First-principles data

Calculations on rhombohedral Cs₃La₃US₈ (#166) with r²SCAN+rVV10 yield an effective density of valence states at 300 K of 7.1e+19 per cm³, a distance to the next valence band of its spin of 0.29 eV and a distance to the valence top of the other spin of 1.63 eV.
Calculations on monoclinic Rb₂KSnF₈ (#10) with r2SCAN yield an effective density of valence states at 300 K of 1.4e+21 per cm³, a distance to the next valence band of its spin of 0.00 eV and a distance to the valence top of the other spin of 0.02 eV.